crystal; system; method; remark; result
amorphous InGaZnO4 of low density (5.53 g/cm³); Ga atom (bonded to 4 O at 1.84 to 1.88 Å), defect-free, quenched sample 5; HSE06 on r²SCAN geometries; "such values missed their lab check; a learned potential made the glass"; ⁷¹Ga quadrupole coupling constant (C_Q) 13.1 MHz
a-InGaZnO (In:Ga:Zn = 1:2:1); "Ga atom (bonded to 4 O; 2.28 Å from the defect) at interstitial H (charge -1; as a hydroxyl; nearest metals Ga at 2.3 Å, In at 2.5 Å, Ga at 2.6 Å, In at 2.8 Å and Ga at 2.9 Å)"; r2SCAN; "such values missed their lab check; a learned potential made the glass; it may ionize in a larger cell; metals trap two of the electrons, and in HSE06 such forms are almost never as stable as charge +1; includes a lasting rearrangement of the glass"; "⁷¹Ga quadrupole coupling constant (C_Q) -22.1 MHz; ηQ 0.41"
amorphous In-Ga-Zn oxide (In:Ga:Zn = 1:3:6); "Ga atom (bonded to 4 O; to 5 O without the defect; 2.26 Å from the defect) at an O vacancy holding one H (charge +1; as H on metal; the missing O was bonded to 2 Ga and 2 Zn; nearest metals Ga at 1.8 Å, Ga at 2.3 Å, Zn at 2.3 Å, Zn at 2.5 Å and Zn at 3.2 Å)"; r2SCAN; "such values missed their lab check; a learned potential made the glass"; "⁷¹Ga quadrupole coupling constant (C_Q) 10.6 MHz; ηQ 0.25"
a-InGaZnO (In:Ga:Zn = 1:4:1); "Ga atom (neighbours O at 1.82, 1.87 and 1.94 Å; H at 1.56 Å; nearest metal Zn at 3.02 Å; 1.56 Å from the defect) at an O vacancy holding two H (charge +2; as one H on metal and a hydroxyl; the missing O was bonded to 3 Ga; nearest metals Ga at 1.8 Å, Ga at 2.4 Å, Ga at 2.8 Å, Ga at 2.9 Å and Ga at 3.1 Å)"; r2SCAN; "such values missed their lab check; a learned potential made the glass; the sign means little, as η is near 1"; "⁷¹Ga quadrupole coupling constant (C_Q) -25.6 MHz; ηQ 0.96"
glassy Ga2O3; Ga atom (bonded to 4 O at 1.80 to 1.88 Å), defect-free, quenched sample 1; r2SCAN; "such values missed their lab check; a learned potential made the glass"; "⁷¹Ga quadrupole coupling constant (C_Q) 16.0 MHz; ηQ 0.68"
a-InGaZnO (In:Ga:Zn = 1:1:2); Ga atom (bonded to 4 O at 1.83 to 1.90 Å) (the higher in coupling of 2 such), defect-free, quenched sample 5; r2SCAN; "such values missed their lab check; a learned potential made the glass; the sign means little, as η is near 1"; "⁷¹Ga quadrupole coupling constant (C_Q) 11.0 MHz; ηQ 0.91"
a-InGaZnO (In:Ga:Zn = 1:3:2); "Ga atom (bonded to 4 O; 3.42 Å from the defect) at interstitial H (charge -1; as H on metal; nearest metals Ga at 1.6 Å, Ga at 2.5 Å, Zn at 2.8 Å, Zn at 2.9 Å and Zn at 3.4 Å)"; LAK on r²SCAN geometries; "such values missed their lab check; a learned potential made the glass; usually not the lowest form at this charge; includes a lasting rearrangement of the glass"; ⁷¹Ga quadrupole coupling constant (C_Q) -8.8 MHz
amorphous oxide of Ga and Zn in the atomic ratio 5:1; Ga atom (bonded to 5 O at 1.86 to 1.97 Å), defect-free, quenched sample 2; HSE06 on r²SCAN geometries; "such values missed their lab check; a learned potential made the glass"; ⁷¹Ga quadrupole coupling constant (C_Q) -11.8 MHz
amorphous oxide of Ga and Zn in the atomic ratio 2:1; Ga atom (bonded to 4 O at 1.82 to 1.93 Å) (the higher in coupling of 2 such), defect-free, quenched sample 2; HSE06 on r²SCAN geometries; "such values missed their lab check; a learned potential made the glass"; ⁷¹Ga quadrupole coupling constant (C_Q) 25.9 MHz
amorphous In-Ga-Zn oxide (In:Ga:Zn = 2:2:1); "Ga atom (bonded to 4 O; 2.63 Å from the defect) at interstitial H (charge -1; as a hydroxyl; nearest metals Ga at 2.6 Å, In at 2.6 Å, Ga at 2.6 Å, In at 2.7 Å and Ga at 3.1 Å)"; HSE06 on r²SCAN geometries; "such values missed their lab check; a learned potential made the glass; it may ionize in a larger cell; metals trap two of the electrons, and in HSE06 such forms are almost never as stable as charge +1"; ⁷¹Ga quadrupole coupling constant (C_Q) -11.4 MHz
amorphous Ga-Zn oxide (Ga:Zn = 1:2); "Ga atom (bonded to 4 O; 3.69 Å from the defect) at an O vacancy holding one H (charge -1; as H on metal; the missing O was bonded to 2 Ga and 1 Zn; nearest metals Ga at 1.6 Å, Ga at 1.7 Å, Zn at 2.1 Å, Zn at 2.6 Å and Zn at 3.5 Å)"; LAK on r²SCAN geometries; "such values missed their lab check; a learned potential made the glass; metals trap two of the electrons, and in HSE06 such forms are almost never as stable as charge +1"; ⁷¹Ga quadrupole coupling constant (C_Q) 20.0 MHz
amorphous In-Ga-Zn oxide (In:Ga:Zn = 2:1:1); "Ga atom (bonded to 5 O; to 6 O without the defect; 4.00 Å from the defect) at an O vacancy holding one H (charge -1; as H on metal; the missing O was bonded to 4 In; nearest metals In at 1.9 Å, In at 2.4 Å, In at 2.7 Å, In at 2.9 Å and In at 3.5 Å)"; HSE06 on r²SCAN geometries; "such values missed their lab check; a learned potential made the glass; it may ionize in a larger cell; metals trap two of the electrons, and in HSE06 such forms are almost never as stable as charge +1; the sign means little, as η is near 1"; ⁷¹Ga quadrupole coupling constant (C_Q) -7.3 MHz